sodium in copper by DFT (r2SCAN) => slope of SFE versus solute concentration -2.79 mJ/m² per at.%, stacking fault energy (SFE) of the pure host 51.1 mJ/m², ΔV per solute atom 7.10 Å^3
palladium in copper by DFT (r2SCAN) => slope of SFE versus solute concentration 1.20 mJ/m² per at.%, stacking fault energy (SFE) of the pure host 51.1 mJ/m², ΔV per solute atom 4.03 Å^3